Crystal  Symmetry  System  Method  Result
PbCdSe2  Pmc21  -  r2SCAN0  calculated smallest direct gap 3.225 eV
tetragonal Nb3Te2  I4/mmm  biaxially strained by -1% in the (001) plane  rVV10  lowest optical phonon at the zone centre (negative if imaginary) 53.73 cm⁻¹